compound & symmetry & system & functional & E(compound) − E(competing-phase mixture) in DFT-PBE [meV/atom] \\
\hline
V2B3 & Cmcm & compare: mixture & PBE against the same mixture & -3 \\
LiCa2Pd2 & Immm & compare: mixture & PBE against the same mixture & -20 \\
Co2CrO6 & C2/m & compare: mixture & PBE against the same mixture & -18 \\
cubic perovskite NiCaH3 & - & compare: mixture & PBE against the same mixture & -33 \\
VTaH3 & P4/nmm & compare: mixture & PBE against the same mixture & 10 \\
ThC4 & C2/m & compare: mixture & PBE against the same mixture & 88 \\
Al2PdMg6 & P-62m & compare: mixture & PBE against the same mixture & 49 \\
SrN6 & Fddd & compare: mixture & PBE against the same mixture & 54 \\